First-principles data

[r2SCAN on HSE06 geometries] monoclinic ZrO2 (P21/c), technetium atom occupying a zirconium lattice site (Tc_Zr), charge +2, spin 1/2, about C1 symmetry, nucleus: Zr with 7 O at 2.04 to 2.27 Å, 3.44 Å from the atom with the most spin (remark: hardly checked against measurements for such a metal; the isotropic part lacks core polarization; in a test radical the isotropic part was over 25% off the all-electron value): Zr-91 spin-dipolar hyperfine constant A_dip (A∥ = A_iso + 2A_dip) = -1.91 MHz